First-principles data

Task: estimate the PBEsol+DMFT result for CrHfP in P6̄2m.
Answer: maximum dynamically screened moment of a d shell in the paramagnetic state 0.317 μB, largest equal-time local magnetic moment of any d shell 1.913 μB and m*/m_band 1.306